formula	symmetry	method	remark	net moment [μB per atom]
rhombohedral Be	R-3m, no. 166	vdW-DF3-opt2	-	0.00
triclinic CdO₁₈Sn₂Ti₃W₃	P-1, no. 2	DFT-r2SCAN	-	0.00
LiTiO2	Fddd	r2SCAN+U	-	0.00
monoclinic ordered Hf₀.₅Ti₀.₅OS	P2₁, no. 4	r2SCAN+rVV10	-	0.00
monoclinic Cl₂Ge₂H₂SeSi	P2₁/c, no. 14	r2SCAN+rVV10	-	0.00
orthorhombic NO₇Sc₈	Pmmm, no. 47	DFT-r2SCAN	-	0.00
monoclinic BeGeLi₂S₄	Pc, no. 7	DFT-r2SCAN	-	0.00
tetragonal BeCuSe₂	P-4m2, no. 115	DFT-r2SCAN	-	0.00
Sr21La6O26	Immm	DFT-r2SCAN	-	0.00
tetragonal Al₃Mn₄Si₄	I4/mmm, no. 139	DFT-r2SCAN	the magnetic order is undecided	0.08
tetragonal LiMg₂NTe	P4/mmm, no. 123	DFT-r2SCAN	-	0.00
trigonal O₆Ru₂Sr	P-31m, no. 162	DFT-r2SCAN	-	0.00
rhombohedral AlCCa	R-3m, no. 166	DFT-r2SCAN	-	0.00
tetragonal MnO₈PTb₂	I-4m2, no. 119	r2SCAN+rVV10	4f moments left out; the magnetic order is undecided	0.17
monoclinic Cs₂GeTe₄Zn	C2/c, no. 15	r2SCAN+rVV10	-	0.00
monoclinic Rb₂SnTe₄Zn	C2/c, no. 15	r2SCAN+rVV10	-	0.00
cubic Be₄O₇Se	F-43m, no. 216	DFT-r2SCAN	-	0.00
WMo2B3	Cmcm	r2SCAN+D4	-	0.00
tetragonal PtSi₂	P4/mmm, no. 123	DFT-r2SCAN	-	0.00
tetragonal CdF₁₃H₈K₇Mg₆	P-4m2, no. 115	DFT-r2SCAN	-	0.00
orthorhombic I₂Mg	Ibam, no. 72	HSE06+D3	-	0.00
rhombohedral Bi₂S₂Te	R3m, no. 160	r2SCAN+rVV10	-	0.00
orthorhombic HfO₈Sn₃	Immm, no. 71	DFT-r2SCAN	-	0.00
tetragonal Cu₉Ge₄Sr	I4/mcm, no. 140	DFT-r2SCAN	-	0.00